First-principles data

compound & system & functional & remark & initial-state O 1s core-level binding energy shift relative to the O average in the defect-free film [eV] & O 1s BE shift (initial state only, same atom, defective minus pristine) [eV] \\
\hline
amorphous InGaZnO₄ with a low mass density of 5.24 g cm⁻³ & O atom (bonded to 2 In, 1 Ga and 1 Zn; 3.88 Å from the defect) at interstitial H (charge +1; as a hydroxyl; nearest metals In at 2.4 Å, In at 2.6 Å, Ga at 2.9 Å, Ga at 3.0 Å and Zn at 3.2 Å) & r2SCAN & not checked against measurements; a learned potential made the glass; without the cell's charged background, about 0.2 eV higher per unit of positive charge; with the core hole its sign may differ & 0.25 & 0.08 \\